Calculated properties

Within SevenNet-0+D3(BJ) (machine-learned potential), SPF3 (space group Pnma) (remark: doubtful: it relaxed to a cell whose proportions differ from the given one's by over 8%) is found to have a formation energy from the elements of -0.88 eV/atom. LaAgPb2Al (space group I-4m2) was studied in BEEF-vdW, where its formation energy from the elements equals -0.10 eV/atom. Within PET-MAD-S 1.6 (machine-learned potential), Lu3TlC (space group Pm-3m) is found to have a formation energy from the elements of -0.65 eV/atom. CaGeCl4 (space group C2/m, monoclinic) was studied in LDA (remark: doubtful: it includes the strain energy of another functional's geometry), where its formation energy from the elements equals -1.77 eV/atom. La2SbSe (space group Imma) was studied in r2SCAN, where its formation energy from the elements equals -1.90 eV/atom. Within r2SCAN+rVV10, ZrTiSe2Te2 (space group P3m1, trigonal) (remark: doubtful: it includes the strain energy of another functional's geometry) is found to have a formation energy from the elements of -1.17 eV/atom. Sc2W2BC2 (space group P1, triclinic) was studied in SevenNet-0 (machine-learned potential), where its formation energy from the elements equals -0.38 eV/atom. CoPd5Si3 (space group I-4m2, tetragonal) was studied in LDA (remark: doubtful: it includes the strain energy of another functional's geometry), where its formation energy from the elements equals -0.58 eV/atom.